DFT results

monoclinic strontium nickel ruthenium oxide SrNiRuO$_{6}$ (space group #5) / r²SCAN+U / elastic constant C$_{11}$: 216 GPa / elastic constant C$_{12}$: 106 GPa / elastic constant C$_{13}$: 62.1 GPa / elastic constant C$_{22}$: 219 GPa / elastic constant C$_{23}$: 68.0 GPa / elastic constant C$_{33}$: 121 GPa
triclinic Ag$_{2}$Se$_{2}$O$_{7}$ (space group #2) / r2SCAN / energy separation ΔE to the next valence band: 0.04 eV
Ag2NiVS4 (space group P-42m) / r2SCAN / conduction-band density-of-states effective mass: 14 m0 / electron effective density of states (Nc) at 300 K: 1.3e+21 cm⁻³ / energy offset of the next same-spin conduction band: 0.00 eV / hole effective mass m$_{p}$*: 0.80 m0 / effective hole mass for density of states calculations: 0.84 m0 / effective valence band density of states (300 K): 1.9e+19 cm⁻³
monoclinic iridium vanadium telluride IrVTe$_{4}$ (space group #8), 193Ir Mössbauer resonance / r²SCAN+rVV10 / Ir isomer shift δ (vs. Ir metal): -0.67 mm/s
ScZn11 (space group I41/amd) / r2SCAN / smallest zinc–zinc separation d$_{min}$: 2.50 Å / minimum scandium–zinc bond distance d$_{min}$: 3.16 Å
monoclinic Ba$_{3}$Au$_{2}$Bi$_{4}$ intermetallic (space group #12) / r²SCAN+rVV10 / spectral reflectance R(λ) at 450 nm: 44 % / spectral reflectance R(λ) at 550 nm: 48 % / spectral reflectance R(λ) at 633 nm: 46 % / spectral reflectance R(λ) at 650 nm: 46 %
Ra2OsO6 (space group Fm-3m) / r2SCAN / EFG tensor eigenvalue V$_{zz}$ for Ra: 0.00 ×10²¹ V/m² / EFG tensor eigenvalue V$_{zz}$ for Os: 0.00 ×10²¹ V/m² / EFG tensor eigenvalue V$_{zz}$ for O: 0.86 ×10²¹ V/m² / EFG asymmetry parameter η at the O site: 0.00 / O NQCC (absolute value): 0.533 MHz / highest-frequency O NQR line: 0.160 MHz
orthorhombic magnesium gallium silicide Mg$_{2}$GaSi (space group #38) / r2SCAN / Ga 4s PDOS per atom integrated over occupied states: 1.4 / normalized first moment of the occupied Ga 4s projected density of states about E$_{F}$: -6.96 eV / Ga 4p PDOS per atom integrated over occupied states: 3.1 / normalized first moment of the occupied Ga 4p projected density of states about E$_{F}$: -3.43 eV / Si 3p PDOS per atom integrated over occupied states: 3.7 / normalized first moment of the occupied Si 3p projected density of states about E$_{F}$: -3.30 eV
tetragonal Ru$_{2}$AuAl$_{3}$ intermetallic (space group #123) / r2SCAN / electronic density of states N(E$_{F}$) with SO coupling: 0.21 per eV per atom
orthorhombic calcium nickel silicide CaNi$_{2}$Si (space group #63) / r2SCAN / average net Bader charge per Ca atom: 1.38 e / average net Bader charge per Ni atom: -0.67 e / average net Bader charge per Si atom: -0.05 e
orthorhombic magnesium aluminum tantalum nitride Mg$_{2}$AlTaN$_{4}$ (space group #31) / r2SCAN / B/G ratio: 2.10 / longitudinal sound velocity v$_{L}$: 6.85 km s⁻¹ / transverse sound velocity: 3.70 km s⁻¹ / mean sound speed: 4.13 km s⁻¹ / Debye temperature: 532 K / minimum lattice thermal conductivity: 1.5 W m-1 K-1
orthorhombic Mg$_{5}$In$_{2}$Ga$_{2}$ intermetallic (space group #64) / r2SCAN / average net Bader charge per Mg atom: 1.45 e / average net Bader charge per In atom: -1.36 e / average net Bader charge per Ga atom: -2.28 e